| compound | space group | system | method | remark | E_rel (q = +2, from the q = +1 geometry) [eV] | dimensionless Huang–Rhys coupling constant S for the defect relaxing in charge state +2 from its charge +1 geometry | energy of the effective phonon mode at charge +2, 1D configuration coordinate for the +2/+1 transition [meV] | E_rel (q = +1, from the q = +2 geometry) [eV] | dimensionless Huang–Rhys coupling constant S for the defect relaxing in charge state +1 from its charge +2 geometry | energy of the effective phonon mode at charge +1, 1D configuration coordinate for the +2/+1 transition [meV] |
|---|---|---|---|---|---|---|---|---|---|---|
| cubic BAs | F-43m | Sb on B's site, net spin 0 μB at charge +2 and 1 μB at charge +1 | DD-r2SCAN | such values missed their lab check | 0.09 | 2.6 | 34 | 0.09 | 2.6 | 32 |